First-principles data

AgBSe2 (C2/m) by r²SCAN+rVV10 -> Ag-site Vzz -16.0 ×10²¹ V/m², (Vxx − Vyy)/Vzz at the Ag site 0.32, B-site Vzz 2.46 ×10²¹ V/m², (Vxx − Vyy)/Vzz at the B site 0.12, size of the B NMR quadrupolar coupling CQ 2.42 MHz, highest NQR transition frequency for B 1.21 MHz
C9H10N3O9Sm (P-1) by r²SCAN+rVV10 -> ΔHf -0.88 eV atom⁻¹